Computed values

Y on the Zr sublattice paired with a missing O atom at the 180° ferroelectric domain wall on (100) in polar orthorhombic (Pca2₁) ZrO<sub>2</sub>, with the tetragonal pattern reversed and the polar layers in register, charge +1, defect at (0, 0, 0) and (0.25, -0.25, 0.25) of the non-polar parent's cell, 3-fold O site, one defect per 51 Å² of wall by r2SCAN on r2SCAN+rVV10 geometries (remark: not checked against measurements; the defect changes its form as the wall passes; a layer can be half reversed, so the wall's places are only nominal; the wall slides freely from some places; the wall is held partway through a step, so it depends on the defects' spacing; uncorrected for its images' field, which can attract the wall) => binding energy to the wall (positive if they attract) 1.306 eV
Ga on the Al site at the 180° domain boundary on the (10-10) plane in wurtzite AlN, the zigzag inversion boundary IDB*, charge 0, one defect per 93 Å² of wall by HSE06 on r2SCAN+rVV10 geometries (remark: not checked against measurements) => binding energy to the wall (positive if they attract) 0.001 eV, size of its energy difference between the two domains 0.000 eV
Ti_Hf at the 180° domain wall on (010) in polar orthorhombic HfO<sub>2</sub> (space group Pca2_1), with the tetragonal pattern reversed and the polar layers in register, which is locally Pbca, charge 0, defect at (0, 0, 0) of the non-polar parent's cell, one defect per 53 Å² of wall by HSE06 on r2SCAN+rVV10 geometries (remark: not checked against measurements) => binding energy to the wall (positive if they attract) -0.003 eV, size of its energy difference between the two domains 0.000 eV
Y in place of Hf paired with a vacancy of O at the 180° domain wall on (100) in polar orthorhombic (Pca21) HfO2, with the tetragonal pattern kept and the polar layers in register, charge +1, defect at (0, 0, 0) and (0.25, -0.25, 0.25) of the non-polar parent's cell, 3-fold O site, one defect per 51 Å² of wall by r2SCAN on r2SCAN+rVV10 geometries (remark: not checked against measurements; the defect changes its form as the wall passes; a layer can be half reversed, so the wall's places are only nominal; the wall slides freely from some places; the fixed cell favours places midway through a step; the wall is held partway through a step, so it depends on the defects' spacing; uncorrected for its images' field, which can attract the wall) => binding energy to the wall (positive if they attract) 0.490 eV
Sn on the Al site at the 180° domain boundary on the (10-10) plane in wurtzite AlN, the zigzag inversion boundary IDB*, charge +1, one defect per 93 Å² of wall by r2SCAN on r2SCAN+rVV10 geometries (remark: not checked against measurements; uncorrected for its images' field, which can attract the wall) => binding energy to the wall (positive if they attract) 0.015 eV, size of its energy difference between the two domains 0.000 eV
Sc_Hf at the 180° domain wall on (010) in polar orthorhombic Hf<sub>0.5</sub>Zr<sub>0.5</sub>O<sub>2</sub> (space group Pca2_1), with the tetragonal pattern kept and the polar layers in register, cations ordered in planes that alternate along c, charge -1, defect at (0, 0, 0) of the non-polar parent's cell, one defect per 53 Å² of wall by HSE06 on r2SCAN+rVV10 geometries (remark: not checked against measurements; uncorrected for its images' field, which can attract the wall) => binding energy to the wall (positive if they attract) 0.001 eV, size of its energy difference between the two domains 0.002 eV
proton bonded to O at the 180° domain wall on (010) in polar orthorhombic (Pca2₁) HfO<sub>2</sub>, with the tetragonal pattern kept and the polar layers in register, charge +1, defect at (0.25, 0.75, 0.25) of the non-polar parent's cell, 3-fold O site, one defect per 53 Å² of wall by HSE06 on r2SCAN+rVV10 geometries (remark: not checked against measurements; the proton changes its anion as the wall passes; a lower form on the path isn't counted; uncorrected for its images' field, which can attract the wall) => binding energy to the wall (positive if they attract) -0.007 eV
C in place of N at the 180° domain wall on (21-30) in wurtzite AlN, an IDB* with a kink every 2½ cells, whose step moves those kinks, at +4% biaxial strain across the polar axis, charge -1, one defect per 83 Å² of wall by LDA on r2SCAN+rVV10 geometries (remark: not checked against measurements; uncorrected for its images' field, which can attract the wall) => binding energy to the wall (positive if they attract) 0.067 eV, size of its energy difference between the two domains 0.000 eV
Si-for-Hf substitution at a (011)-plane 90° domain wall with head-to-tail polarization in the Pca2_1 phase of Hf<sub>0.5</sub>Zr<sub>0.5</sub>O<sub>2</sub>, a twin that exchanges b and c, by the operation (a,c,b), cations ordered in planes that alternate along a, charge 0, defect at (0, 0, 0) of the non-polar parent's cell, one defect per 75 Å² of wall by HSE06 on r2SCAN+rVV10 geometries (remark: not checked against measurements; the wall slides freely from some places; the wall is held partway through a step, so it depends on the defects' spacing) => binding energy to the wall (positive if they attract) 0.647 eV
pair of scandium atoms replacing gallium at the 180-degree domain wall on (10-10) in wurtzite GaN, the zigzag inversion boundary IDB*, charge 0, defect at (0.333, 0.667, 0) and (-0.333, 0.333, -0.5) of the non-polar parent's cell, one defect per 99 Å² of wall by LDA on r2SCAN+rVV10 geometries (remark: not checked against measurements) => binding energy to the wall (positive if they attract) 0.257 eV, size of its energy difference between the two domains 0.000 eV
V_Al–O_N complex at the 180° (21-30) domain wall in wurtzite AlN, an IDB* with a kink every 2½ cells, whose step moves those kinks, charge -2, defect at (0.333, 0.667, 0) and (0.333, 0.667, -0.5) of the non-polar parent's cell, one defect per 82 Å² of wall by HSE06 on r2SCAN+rVV10 geometries (remark: not checked against measurements; the defect partly reverses its neighbours; uncorrected for its images' field, which can attract the wall) => binding energy to the wall (positive if they attract) 0.282 eV, size of its energy difference between the two domains 0.834 eV
La on the Hf sublattice paired with a missing O atom at the 180° ferroelectric domain wall on (100) in polar orthorhombic (Pca2₁) HfO<sub>2</sub>, with the tetragonal pattern reversed and the polar layers in register, charge +1, defect at (0, 0, 0) and (0.25, -0.25, -0.25) of the non-polar parent's cell, 3-fold O site, one defect per 51 Å² of wall by r2SCAN+rVV10 (remark: not checked against measurements; the wall slides freely from some places; the wall is held partway through a step, so it depends on the defects' spacing; uncorrected for its images' field, which can attract the wall) => binding energy to the wall (positive if they attract) 0.908 eV
Si on the Hf sublattice paired with a missing O atom at the 180° ferroelectric domain wall on (010) in polar orthorhombic (Pca2₁) HfO<sub>2</sub>, with the tetragonal pattern reversed and the polar layers in register, which is locally Pbca, charge 0, defect at (0, 0, 0) and (0.25, -0.25, 0.25) of the non-polar parent's cell, 3-fold O site, one defect per 53 Å² of wall by PBEsol on r2SCAN+rVV10 geometries (remark: not checked against measurements) => binding energy to the wall (positive if they attract) 0.073 eV, size of its energy difference between the two domains 0.000 eV
S_O at the 180° domain wall on (010) in polar orthorhombic Hf<sub>0.5</sub>Zr<sub>0.5</sub>O<sub>2</sub> (space group Pca2_1), with the tetragonal pattern reversed and the polar layers in register, which is locally Pbca, cations ordered in planes that alternate along c, charge 0, defect at (0.25, 0.75, 0.25) of the non-polar parent's cell, 3-fold O site, one defect per 53 Å² of wall by r2SCAN+rVV10 (remark: not checked against measurements) => binding energy to the wall (positive if they attract) 0.058 eV, size of its energy difference between the two domains 0.001 eV
La_Hf at the 180° domain wall on (010) in polar orthorhombic Hf<sub>0.5</sub>Zr<sub>0.5</sub>O<sub>2</sub> (space group Pca2_1), with the tetragonal pattern reversed and the polar layers in register, which is locally Pbca, cations ordered in planes that alternate along c, charge -1, defect at (0, 0, 0) of the non-polar parent's cell, one defect per 53 Å² of wall by LDA on r2SCAN+rVV10 geometries (remark: not checked against measurements; uncorrected for its images' field, which can attract the wall) => binding energy to the wall (positive if they attract) 0.067 eV, size of its energy difference between the two domains 0.001 eV
Sc_Hf at the 180° domain wall on (010) in polar orthorhombic HfO<sub>2</sub> (space group Pca2_1), with the tetragonal pattern kept and the polar layers in register, charge -1, defect at (0, 0, 0) of the non-polar parent's cell, one defect per 53 Å² of wall by r2SCAN on r2SCAN+rVV10 geometries (remark: not checked against measurements; uncorrected for its images' field, which can attract the wall) => binding energy to the wall (positive if they attract) 0.000 eV, size of its energy difference between the two domains 0.000 eV
O-site vacancy at the (100)-plane 180° domain wall in Pca2₁ orthorhombic Hf<sub>0.5</sub>Zr<sub>0.5</sub>O<sub>2</sub>, with the tetragonal pattern reversed and the polar layers in register, cations ordered in planes that alternate along c, charge 0, defect at (0.25, 0.75, 0.25) of the non-polar parent's cell, 3-fold O site, one defect per 51 Å² of wall by HSE06 on r2SCAN+rVV10 geometries (remark: not checked against measurements; the two domains differ here, though by symmetry they shouldn't; the wall doesn't stay at some places; the wall slides freely from some places) => binding energy to the wall (positive if they attract) 0.300 eV
Gd in place of Zr at the 180° domain wall on (100) in polar orthorhombic (Pca21) ZrO2, with the tetragonal pattern reversed and the polar layers in register, charge -1, defect at (0, 0, 0) of the non-polar parent's cell, one defect per 51 Å² of wall by LDA on r2SCAN+rVV10 geometries (remark: not checked against measurements; uncorrected for its images' field, which can attract the wall) => binding energy to the wall (positive if they attract) 0.157 eV, size of its energy difference between the two domains 0.000 eV
In substituting for Ti at the head-to-tail 90° (101) domain wall in tetragonal PbTiO<sub>3</sub>, charge -1, defect at (0.5, 0.5, 0.5) of the non-polar parent's cell, one defect per 89 Å² of wall by r2SCAN+rVV10 (remark: not checked against measurements; the periodic cell distorts the wall's potential step; uncorrected for its images' field, which can attract the wall) => binding energy to the wall (positive if they attract) 0.128 eV, size of its energy difference between the two domains 0.000 eV
(100) 180° domain wall decorated with an oxygen vacancy in tetragonal BaTiO<sub>3</sub>, with a and b clamped to SrTiO3, charge +2, defect at (0.5, 0, 0.5) of the non-polar parent's cell, one defect per 65 Å² of wall by HSE06 on r2SCAN+rVV10 geometries (remark: not checked against measurements; uncorrected for its images' field, which can attract the wall) => binding energy to the wall (positive if they attract) 0.002 eV, size of its energy difference between the two domains 0.001 eV
Sc in place of Al paired with Sc in place of Al at the 180° domain wall on (10-10) in wurtzite AlN, the zigzag inversion boundary IDB*, charge 0, defect at (0.333, 0.667, 0) and (-0.667, -0.333, 0) of the non-polar parent's cell, one defect per 93 Å² of wall by r2SCAN on r2SCAN+rVV10 geometries (remark: not checked against measurements) => binding energy to the wall (positive if they attract) 0.057 eV, size of its energy difference between the two domains 0.000 eV
Lu on the Al site at the 180° domain boundary on the (21-30) plane in wurtzite AlN, an IDB* with a kink every 2½ cells, whose step moves those kinks, charge 0, one defect per 82 Å² of wall by r2SCAN+rVV10 (remark: not checked against measurements) => binding energy to the wall (positive if they attract) 0.040 eV, size of its energy difference between the two domains 0.000 eV
Nb in place of Ti at the head-to-tail 90° domain wall on (101) in tetragonal PbTiO3, charge +1, defect at (0.5, 0.5, 0.5) of the non-polar parent's cell, one defect per 89 Å² of wall by LDA on r2SCAN+rVV10 geometries (remark: not checked against measurements; the periodic cell distorts the wall's potential step; uncorrected for its images' field, which can attract the wall) => binding energy to the wall (positive if they attract) 0.060 eV, size of its energy difference between the two domains 0.004 eV
O-site F at the (11-20) 180° domain boundary in R3c LiNbO<sub>3</sub>, the Y wall, charge +1, defect at (0.25, 0.625, 0.875) of the non-polar parent's rhombohedral cell, one defect per 82 Å² of wall by LDA on r2SCAN+rVV10 geometries (remark: not checked against measurements; uncorrected for its images' field, which can attract the wall) => binding energy to the wall (positive if they attract) -0.018 eV, size of its energy difference between the two domains 0.016 eV
In on the Al site at the 180° domain boundary on the (10-10) plane in wurtzite AlN, the zigzag inversion boundary IDB*, charge 0, one defect per 93 Å² of wall by r2SCAN on r2SCAN+rVV10 geometries (remark: not checked against measurements) => binding energy to the wall (positive if they attract) 0.008 eV, size of its energy difference between the two domains 0.000 eV
Al on the Hf sublattice paired with a missing O atom at the 180° ferroelectric domain wall on (010) in polar orthorhombic (Pca2₁) Hf<sub>0.5</sub>Zr<sub>0.5</sub>O<sub>2</sub>, with the tetragonal pattern kept and the polar layers in register, cations ordered in planes that alternate along c, charge +1, defect at (0, 0, 0) and (-0.25, -0.25, 0.25) of the non-polar parent's cell, 3-fold O site, one defect per 53 Å² of wall by PBEsol on r2SCAN+rVV10 geometries (remark: not checked against measurements; the wall slides freely from some places; uncorrected for its images' field, which can attract the wall) => binding energy to the wall (positive if they attract) 1.086 eV
Fe in place of Ti paired with a vacancy of O at the head-to-tail 90° domain wall on (101) in tetragonal PbTiO3, charge +1, defect at (0.5, 0.5, 0.5) and (0.5, 0, 0.5) of the non-polar parent's cell, one defect per 89 Å² of wall by r2SCAN on r2SCAN+rVV10 geometries (remark: not checked against measurements; the periodic cell distorts the wall's potential step; uncorrected for its images' field, which can attract the wall) => binding energy to the wall (positive if they attract) 0.280 eV, size of its energy difference between the two domains 0.005 eV
Ta-site Nb at the (11-20) 180° domain boundary in R3c LiTaO<sub>3</sub>, the Y wall, charge 0, defect at (0, 0, 0) of the non-polar parent's rhombohedral cell, one defect per 81 Å² of wall by LDA on r2SCAN+rVV10 geometries (remark: not checked against measurements) => binding energy to the wall (positive if they attract) -0.006 eV, size of its energy difference between the two domains 0.000 eV
O on the N site at the 180° domain boundary on the (10-10) plane in wurtzite GaN, the zigzag inversion boundary IDB*, charge +1, one defect per 99 Å² of wall by LDA on r2SCAN+rVV10 geometries (remark: not checked against measurements; uncorrected for its images' field, which can attract the wall) => binding energy to the wall (positive if they attract) 0.197 eV, size of its energy difference between the two domains 0.000 eV
Hf on the Al site at the 180° domain boundary on the (21-30) plane in wurtzite AlN, an IDB* with a kink every 2½ cells, whose step moves those kinks, charge +1, one defect per 82 Å² of wall by LDA on r2SCAN+rVV10 geometries (remark: not checked against measurements; uncorrected for its images' field, which can attract the wall) => binding energy to the wall (positive if they attract) 0.047 eV, size of its energy difference between the two domains 0.000 eV
N_O at the 180° domain wall on (110) in polar orthorhombic Hf<sub>0.5</sub>Zr<sub>0.5</sub>O<sub>2</sub> (space group Pca2_1), with the tetragonal pattern reversed and the polar layers in register, cations ordered in planes that alternate along c, charge -1, defect at (0.25, 0.75, 0.25) of the non-polar parent's cell, 3-fold O site, one defect per 74 Å² of wall by PBEsol on r2SCAN+rVV10 geometries (remark: not checked against measurements; uncorrected for its images' field, which can attract the wall) => binding energy to the wall (positive if they attract) -0.006 eV, size of its energy difference between the two domains 0.000 eV
Li-site Ta at the (11-20) 180° domain boundary in R3c LiTaO<sub>3</sub>, the Y wall, charge +4, defect at (0.25, 0.25, 0.25) of the non-polar parent's rhombohedral cell, one defect per 81 Å² of wall by LDA on r2SCAN+rVV10 geometries (remark: not checked against measurements; the periodic cell distorts the wall's potential step; uncorrected for its images' field, which can attract the wall) => binding energy to the wall (positive if they attract) 0.034 eV, size of its energy difference between the two domains 0.001 eV